First-principles data

1. monoclinic NbTaO2Br4I2 [Cm], [001] axis strained by +1.6%, remaining dimensions unchanged: HSE06+D3(BJ) calculated band gap 1.7 eV
2. rhombohedral Al2In3N2P3 [R3m], [1-100] axis strained by +2.4%, remaining dimensions unchanged: GGA-PBEsol energy relative to the unstrained cell 4.956 meV/atom, uniaxial stress, positive in tension 3.403 GPa
3. tetragonal AuTiZr2 [P42/mmc]: EAM (force field) volume 21 Å³ per atom
4. Co2NiCdN [P4/mmm]: r²SCAN lowest optical phonon at the zone centre (negative if imaginary) 146.3 cm⁻¹
5. V4NiZn [P4/mmm]: HSE density of states within about 0.4 eV of the Fermi level 0.621 states/eV per atom
6. monoclinic GaAlW2S8 [Cm]: PET-OMat-S (machine-learned potential) (remark: without LO-TO splitting) highest zone-center phonon frequency 435 cm⁻¹
7. monoclinic Ga2PdS4 [C2/m]: GGA-PBEsol density of states within about 0.2 eV of the Fermi level 0.459 states/eV per atom
8. rhombohedral Cu2Pd3 [R-3m], at 8 GPa: HISS volume 13 Å³ per atom
9. BeZn2S2Se [I-4m2]: r²SCAN mean electron effective mass 0.21 electron masses
10. monoclinic Zn2Hg2Se3Te [C2]: r²SCAN mean electron effective mass 0.04 electron masses
11. monoclinic Pt3SnSe8 [C2/m]: HSE06+D3(BJ) calculated band gap 0.4 eV
12. ScCu2GaO4 [P-3m1]: DFT-LDA volume 11 Å³ per atom
13. tetragonal SrHN [I4mm]: DFT-LDA mean electron effective mass 0.30 electron masses
14. monoclinic Ge5STe4 [C2/m]: GGA-PBEsol volume 24 Å³ per atom
15. orthorhombic Cs2GeP2 [Ibam], -3.6% (100) biaxial strain: PET-MAD-S 1.6 (machine-learned potential) volume 33 Å³ per atom
16. tetragonal Cd4SSe2Te [P-4m2]: PET-OMat-S (machine-learned potential) volume 30 Å³ per atom
17. tetragonal GaTlLa4Mg2N2 [I4/mmm]: r2SCAN+D3(BJ)-ATM+SOC density of states within about 0.4 eV of the Fermi level 0.391 states/eV per atom
18. rhombohedral NbCd2YO6 [R3]: GAM calculated band gap 2.8 eV
19. tetragonal Al2GaTl2N5 [I-4m2]: PET-OMAD-S+D3(BJ) (machine-learned potential) volume 13 Å³ per atom
20. monoclinic Al2B2AsP3 [Pm]: PET-OMat-S (machine-learned potential) longitudinal speed of sound in a polycrystal 7.870 km/s, transverse speed of sound in a polycrystal 4.574 km/s, elastic Debye temperature 592.9 K
21. monoclinic MoGeSi [C2/c]: optB88-vdW volume 15 Å³ per atom
22. tetragonal Rh3Ga [I4/mmm]: optPBE-vdW volume 14 Å³ per atom
23. trigonal Zn2Ni2NbTi [P-3m1], -1% strain applied along the [1-100] axis: r²SCAN lattice constant a 4.226 Å, lattice constant c 5.124 Å, density 8.094 g/cm³, mean distance to the nearest neighbour 2.477 Å, shortest distance from Ti to its first shell of neighbours 2.562 Å, longest distance from Ti to its first shell of neighbours 2.783 Å
24. tetragonal NiRh5 [P4/mmm]: AM05 volume 13 Å³ per atom